DFT results

Li2Ce4N4Se3 [R3m] by r2SCAN+rVV10 => total magnetic moment per atom 0.00 Bohr magnetons per atom
SnI2 [P-3m1] by HSE06+D3 => total magnetic moment per atom 0.00 Bohr magnetons per atom
Pb3Br2F4 [P-3m1] by HSE06+D3 => total magnetic moment per atom 0.00 Bohr magnetons per atom
K2ZnP2O6 [P-42_1m] by r2SCAN meta-GGA => total magnetic moment per atom 0.00 Bohr magnetons per atom
CaGeCl4 [C2/m] by vdW-DF-cx => total magnetic moment per atom 0.00 Bohr magnetons per atom
CuGeS2 [C2/m] by r2SCAN meta-GGA => total magnetic moment per atom 0.00 Bohr magnetons per atom
Y2ScPd [Pnma] by DFT (PBE) => total magnetic moment per atom 0.00 Bohr magnetons per atom
AlSbO4 [Cmmm] by optB86b-vdW => total magnetic moment per atom 0.00 Bohr magnetons per atom
Tm3Cu4Ge4 [Immm] by r2SCAN meta-GGA (remark: 4f moments left out) => total magnetic moment per atom 0.00 Bohr magnetons per atom
CaAgAs [P4/nmm] by r2SCAN meta-GGA => total magnetic moment per atom 0.00 Bohr magnetons per atom
Sr4PtAl6O12 [I-43m] by r2SCAN meta-GGA => total magnetic moment per atom 0.00 Bohr magnetons per atom
MgAuIn [P-62m] by r2SCAN meta-GGA => total magnetic moment per atom 0.00 Bohr magnetons per atom
HgGaIO6 [P312] by r2SCAN+rVV10 => total magnetic moment per atom 0.00 Bohr magnetons per atom
Ca(PF6)2 [R-3] by r2SCAN meta-GGA => total magnetic moment per atom 0.00 Bohr magnetons per atom
Nb2CAs MAX phase by r2SCAN meta-GGA => total magnetic moment per atom 0.00 Bohr magnetons per atom
TaSiSb [P4/nmm] by r2SCAN meta-GGA => total magnetic moment per atom 0.00 Bohr magnetons per atom